[r²SCAN+rVV10] Ta(110)/C(110) (diamond type) (remark: this method failed its lab check): separation work = 6.05 J/m2, metal–substrate work of adhesion Wa (not exceeding 2σ_metal) = 5.72 J/m2, contact angle = 0 deg
[r²SCAN+rVV10 with HSE06 band edges] AgGaTe2(101) deposited on ZnO(11-20): valence band offset Ev(AgGaTe2) − Ev(ZnO) = 1.53 eV, conduction band offset Ec(AgGaTe2) − Ec(ZnO) = 0.07 eV